Simulation summary

According to rev-vdW-DF2 on r²SCAN+rVV10 geometries, the reaction Al-O + HF → Al-F + H-O of one molecule with one Al-O bond in HfAl2O5 in non-crystalline form (one bond chosen as representative, 1.84 Å long, coordination 6 O at the attacked Al and 3 Al at the leaving O, angles to the bond at that O 98° and 105°) (remark: the same calculation in r2SCAN+rVV10 missed its lab check on reaction energies; a learned potential made the glass; other bonds change too; the search is unsure in glasses with a metal; the molecule splits at another bond first; the attacked bond doesn't fully break) has a reaction energy relative to the gas-phase molecule and the pristine glass (negative = exothermic) of -0.02 eV. At the rev-vdW-DF2//r²SCAN+rVV10 level, the reaction O-H* + MoO2Cl2 → O-MoO2Cl* + HCl at a full inhibitor layer of butanoic acid (bound by nPrCOOH + OH* → C4H7O2* + H2O; 3.4 per nm²) on amorphous SiO2 film surface with an areal OH density of 4.1/nm² (cell footprint 1.45 nm²) (remark: not checked against measurements; one patch of a glass that a learned potential made; the separated products may be too high; the slab has a lower form) shows an energy of the separated products relative to the separated reactants of 0.87 eV. At the rev-vdW-DF2 level, the reaction cyclo[CH2CH2CHCHCH]* → CpH* + H* on Al-terminated θ-CuAl2(001) (remark: not checked against measurements) shows a reaction energy with each species adsorbed separately of 0.36 eV. At the HSE06-D3(BJ)//r²SCAN+rVV10 level, the reaction C6H6N* + H* → aniline at a full inhibitor layer of aniline (bound by aniline + OH* → C6H6N* + H2O; 2.7 per nm²) on OH-terminated a-MoO3 (4.1 OH/nm²) as a model for molybdenum native oxide (cell footprint 1.46 nm²) (remark: r2SCAN+rVV10 missed its lab check on layers' densities and losses; a structure isn't fully relaxed; one patch of a glass that a learned potential made) shows a ΔE_rxn (separated products) of 0.50 eV. According to rev-vdW-DF2, the reaction SiH4* + F* → SiH3* + HF* on Mo(110) (remark: not checked against measurements) has a reaction energy with each species adsorbed separately of 1.31 eV. At the ωB97M-V//r²SCAN+rVV10 level, the reaction [C2H3O2]* + Mo(cht)(CO)3 → [C2H3O2]Mo(cht)(CO)2* + CO (Mo(cht)(CO)3 = tricarbonyl(cycloheptatriene)molybdenum) at a full inhibitor layer of acetic acid (bound by AcOH + NH2* → C2H3O2* + NH3; 4.3 per nm²), less one molecule per cell, on amorphous Si3N4 film surface with NH2 and NH site densities of 4.3 and 4.3 nm⁻², respectively (cell footprint 1.16 nm²) (remark: not checked against measurements; its edge-sharing tetrahedra may be unusually reactive; one patch of a glass that a learned potential made; the slab has a lower form) shows a reaction energy from the separated reactants to the adsorbed products of -0.18 eV. At the RPBE//rev-vdW-DF2 level, the reaction Si(CH3)(OCH(CH2N(CH3)2)(CH3))* → dmap* + SiCH3* on Cu(111) (dmap: 1-dimethylamino-2-propoxide) (remark: not checked against measurements) shows a reaction energy with each species adsorbed separately of 0.78 eV. According to rev-vdW-DF2, the reaction Ti(N(CH3)2)2(NH3)* → Ti(N(CH3)2)2* + NH3* on N/Ti-terminated TiN(100) (remark: this method puts whole depositions too far uphill) has a reaction energy with each species adsorbed separately of 0.02 eV. According to rev-vdW-DF2//r²SCAN+rVV10, the reaction BH2* → BH* + H* (decomposition of an adsorbed fragment; the group's H moves to a surface Si atom that is three or more bonds from its site, and its B atom bonds to a surface Si atom that is two bonds from its site) at the two atoms of one dimer (Si-BH2 and Si-H) on otherwise clean Si(001)-2×1 under −3.0% in-plane strain (cell cross-section 2.22 nm² parallel to the surface) (remark: not checked against measurements; a state with two lone dangling bonds may have a lower, spin-polarized form; the surface rearranged as it relaxed) has an energy of reaction of -0.14 eV. At the r²SCAN+rVV10//rev-vdW-DF2 level, the elementary step *SiH2F2 → *SiHF2 + *H on tetragonal-phase MoSi2(110) with mixed Mo/Si termination (remark: not checked against measurements) shows a reaction energy with each species adsorbed separately of 0.13 eV. According to rev-vdW-DF2, the dissociation of SiCl2OC(CH3)(CHC(CH3)(O))* into SiClOC(CH3)(CHC(CH3)(O))* and Cl* on Si-terminated PtSi(011) (lattice parameters b < a < c) (remark: not checked against measurements) has a reaction energy with each species adsorbed separately of -0.35 eV. At the RPBE//rev-vdW-DF2 level, the surface reaction MoO2Cl2(ads) → MoO2Cl(ads) + Cl(ads) on the Mo/N-terminated (001) plane of β-Mo2N (remark: this method puts whole depositions too far uphill) shows a reaction energy with each species adsorbed separately of 0.31 eV. At the rev-vdW-DF2 level, the reaction acac* → CH3C(O)CC(CH3)O* + H* on Al-terminated RuAl(100) (acac: acetylacetonate) (remark: not checked against measurements) shows a reaction energy with each species adsorbed separately of -0.01 eV. According to r²SCAN+rVV10, the reaction Ge-H* + aniline → Ge-NHPh* + H2 on Si0.5Ge0.5(100), with OH on each dimer's Si and H on its Ge, on alternate sides of the row (cell footprint 1.22 nm²) (remark: not checked against measurements; one random arrangement of the alloy) has a reaction energy from the separated reactants to the adsorbed products of -0.37 eV, an energy of the separated products relative to the separated reactants of -0.27 eV and a ΔE_des (gaseous product) of 0.10 eV. At the r²SCAN+rVV10//rev-vdW-DF2 level, Rh(CH2CHCHCH2)* + O* -> Rh* + CH2CHCHCH2O* on rhodium(111) (remark: this method puts whole depositions too far uphill; the slab's lower magnetic state isn't used) shows a reaction energy with each species adsorbed separately of 0.78 eV. At the RPBE//rev-vdW-DF2 level, CH2OH* → HCHO* + H* on Pt(111) (remark: not checked against measurements) shows a reaction energy with each species adsorbed separately of 0.69 eV.